* NbRuCoAl in P4mm, -2.4% biaxial strain in the (001) plane, other dimensions held: PBEsol near-Fermi-level density of states (DOS, window half-width ≈ 0.2 eV) 0.761 states/eV per atom, average vF 2.882 10⁵ m/s, elastic strain energy 25.75 meV/atom, average in-plane stress (σxx + σyy)/2 (tensile > 0) -12.51 GPa
* HfMoCN in P3m1, +3% biaxial strain in the (0001) plane: PBE near-Fermi-level density of states (DOS, window half-width ≈ 0.2 eV) 0.494 states/eV per atom, average vF 3.796 10⁵ m/s
* MoReS3Se, nanosheet, -0.5% biaxial strain in its plane: PBE near-Fermi-level density of states (DOS, window half-width ≈ 0.2 eV) 0.532 states/eV per atom, elastic strain energy 0.466 meV/atom, average in-plane stress (tensile positive) -0.511 N/m
* LiY3Pd2Mg2 in R-3m: PBE near-Fermi-level density of states (DOS, window half-width ≈ 0.2 eV) 0.842 states/eV per atom